Cl6 Eu4 O1 [#186] by hybrid DFT (HSE06) → calculated energy band gap 3.26 eV
C₃₀H₁₈N₆O₄S₁₂ [#2] by r²SCAN+rVV10 → energy above hull (E_hull) 295 meV atom⁻¹, cohesive energy E_c 4.99 eV/atom, mass per unit volume 1.77 g/cm³
Au2 Ca2 Ga3 In1 [#8] by DFT (r2SCAN) → elastic shear modulus 41.3 GPa, Young's modulus 104 GPa, Poisson ratio (ν) 0.26, mass per unit volume 8.05 g/cm³, bulk modulus 70.6 GPa, universal elastic anisotropy (A_U) 0.33
C₁₀H₁₀N₂S₆ [#2] by r²SCAN+rVV10 → energy offset between the first and second valence bands 0.07 eV
C₁₅H₁₈O₄S [#2] by r²SCAN+rVV10 → 2p orbital population per C atom (occupied states) 2.9, C 2p-band center vs. VBM (occupied states) -4.25 eV, 1s orbital population per H atom (occupied states) 0.7, H 1s-band center vs. VBM (occupied states) -4.97 eV, 2p orbital population per O atom (occupied states) 4.6, O 2p-band center vs. VBM (occupied states) -3.08 eV
Pd8PtCu2 [C2/m] by DFT (r2SCAN) → saturation magnetic polarisation J_s 0.11 T, spin polarization ratio at the Fermi level -11 %
O12 Rb2 Sn1 Te3 [#166] by DFT (r2SCAN) → electric field gradient V_zz at Rb 0.044 ×10²¹ V/m², electric field gradient asymmetry η at the rubidium nucleus 0.00, magnitude of e²qQ/h at the Rb site 0.141 MHz, highest Rb NQR frequency 0.070 MHz, electric field gradient V_zz at Sn -1.36 ×10²¹ V/m², electric field gradient asymmetry η at the tin nucleus 0.00
C16H8MnN10O4 [P21/c] by r²SCAN+rVV10 → atomic volume 12.2 Å3/atom
Au5 Y6 [#71] by DFT (r2SCAN) → calculated band gap including spin-orbit coupling 0.00 eV
Ce1 Ge4 Ni2 Sr1 [#38] by DFT (r2SCAN) → Ni–Ge nearest-neighbor distance 2.31 Å, Ce–Ge nearest-neighbor distance 3.14 Å, Sr–Ge nearest-neighbor distance 3.20 Å
sinhalite (MgAlBO₄) by hybrid DFT (HSE06) → calculated minimum direct energy gap 8.38 eV, calculated band gap including spin-orbit coupling 8.26 eV
Cr3 Fe1 Ti2 [#166] by DFT (r2SCAN) → volume-normalized absorption cross section of a small nanosphere in water (400–700 nm) 9.8 μm²/μm³, volume-normalized absorption cross section of a small nanosphere in water (700–1350 nm) 3.0 μm²/μm³
LaCu4Ge2 [Cmmm] by DFT (r2SCAN) → La 5d projected DOS at the Fermi level (states/eV per La atom) 0.49, La 4f projected DOS at the Fermi level (states/eV per La atom) 0.083, Cu 3d projected DOS at the Fermi level (states/eV per Cu atom) 0.096, Ge 4s projected DOS at the Fermi level (states/eV per Ge atom) 0.039, Ge 4p projected DOS at the Fermi level (states/eV per Ge atom) 0.30
Be1 O7 Si2 Sr2 [#113] by hybrid DFT (HSE06) → calculated minimum direct energy gap 7.00 eV, calculated band gap including spin-orbit coupling 6.80 eV
Au1 Ca2 N1 Pd1 [#123] by DFT (r2SCAN) → ω_p 3.09 eV, √⟨v_F²⟩ 4.58 ×10⁵ m/s, resistivity–mean free path product (ρλ) 26.3 ×10⁻¹⁶ Ω m², lowest free-carrier plasma energy 2.16 eV, maximum plasma frequency 4.40 eV, ρ_0λ along the best axis 13.7 ×10⁻¹⁶ Ω m²
Ba3SrTa2O9 [P63/mmc] by DFT (r2SCAN) → mean Bader effective charge Q_B of Ba 1.61 e, mean Bader effective charge Q_B of Sr 1.62 e, mean Bader effective charge Q_B of Ta 2.90 e, mean Bader effective charge Q_B of O -1.36 e